gaseous Rh(allyl)(CO), name: (allyl)(carbonyl)rhodium by ωB97M-V//ωB97X-D3(BJ) → Rh 4d contribution to the orbital from which the electron is removed in vertical ionisation 85 %, Rh 5s contribution to the orbital from which the electron is removed in vertical ionisation 7 %, C 2p contribution to the orbital from which the electron is removed in vertical ionisation 6 %, r_rms (ionized orbital, vertical ionization) 1.2 angstrom